crystal, space group, case, theory, remark, result
a 4-atom Mg cluster on α-cristobalite SiO2(101) with 4.9 F per nm², -, unreacted with the surface, HSE06+D3(BJ)//r2SCAN+rVV10, "the same calculation in r2SCAN+rVV10 missed its lab check; the flat form may be barely stable, or a saddle; the flat form isn't level", energy of the heaped or upright form less the flat-lying form -0.48 eV
monoclinic HfO2, P21/c, "W on Hf's site next to a vacancy of O, charge -1, spin 3/2, on the O site with 3 Hf at a mean 2.08 Å, about C1 symmetry, nucleus: Hf with 7 O at 2.07 to 2.27 Å, 3.51 Å from the atom with the most spin", DD-PBE0 on HSE06 geometries, hardly checked against measurements for such a metal; the isotropic part lacks core polarization, isotropic ¹⁷⁷Hf hyperfine coupling a 3.96 MHz; axial ¹⁷⁷Hf hyperfine coupling b (A∥ = a + 2b) 0.32 MHz